Calculated properties

* substitutional Mo (for Al) at the NiAl/wurtzite-AlN (110)/(000-1) coincidence interface, AlN N-terminated, ground-state solute site, one solute per 0.93 nm² of interface, lattice-matched at 8:11 surface cells with a 12.4° twist, AlN strained by 3.7% and -2.7%: r2SCAN (remark: an idealized interface, with no sites tried inside the AlN) minimum Mo-Ni distance from the solute 2.36 Å, minimum Mo-Al distance from the solute 2.80 Å, volume of the Voronoi polyhedron around the Mo solute 12.1 Å³